CuCo7 (space group P4/mmm) / DFT (PBEsol) / volumetric mass density: 9.422 g/cm^3 / mean nearest-neighbour distance: 2.444 Å / length of lattice vector a: 3.482 Å / c: 6.919 Å / mean bond length between the Cu site and its 12 nearest neighbours: 2.468 Å
Pb₂GeS₃ (space group No. 164) / TASK / theoretical VBM–CBM gap: 0.80 eV
CoNi4Si10 (space group I4/m), -1% biaxial strain in the (001) plane / MACE-MPA-0 (machine-learned potential) / atomic volume: 13.2 Å^3/atom
NbP (space group No. 109), +1% isotropic strain within the (001) plane / PET-OMat-S (machine-learned potential) / lowest zone-center optical phonon frequency (negative if imaginary): 175.9 cm^-1